Task: estimate the DFT-r2SCAN result for Ni9 Sn2 V1 (P4/mmm).
Answer: net spin moment 0.00 μB per atom

Q: What does r2SCAN+DMFT at 600 K with U = 6 eV, J = 0.42 eV and a fixed double counting give for B6 Mn5 (Cmmm) (u: 6.0, j: 0.42, double counting: fixed, bands: r2scan, kelvin: 600)?
A: The percentage of magnetic-ion-derived states at the poorer edge of the DMFT gap E_g, reported as 0 if E_g is zero or set by a wide band is 0.00 %.

Task: estimate the DFT-r2SCAN result for Ti3SnO (Cmcm).
Answer: shear modulus 48 GPa and modulus of elasticity 130 GPa

Task: estimate the DFT-r2SCAN result for half-Heusler ScPdSb.
Answer: energy of the PbFCl-type phase relative to this phase 137 meV atom⁻¹

Task: estimate the DFT-r2SCAN result for the (041) surface of Al5 Hf2 Ni3 (Cmc2_1) (without spin polarization).
Answer: surface energy per unit area 2.01 J/m2

Task: estimate the r2SCAN+DMFT at 600 K, paramagnetic result for K2 O8 V3 (P4bm).
Answer: largest DMFT instantaneous on-site magnetic moment (z component) 1.60 μ_B and largest dynamically screened local magnetic moment along a single axis in the paramagnetic phase (DMFT) 0.95 μ_B

Task: estimate the DFT-r2SCAN result for Ca1 O6 Ru1 Sr1 Y1 (P2_1).
Answer: shear modulus 73 GPa and modulus of elasticity 188 GPa

Task: estimate the DFT-r2SCAN result for C15 Laves phase CeIr2.
Answer: volume 18.2 Å³ per atom